Crystal & Case & Theory & Lowest Γ-point phonon frequency excluding acoustic modes (imaginary reported as negative) [1/cm] \\
\hline
anatase TiO$_2$ & +2% uniaxial deformation along [001], cell otherwise fixed & LDA & 152.9 \\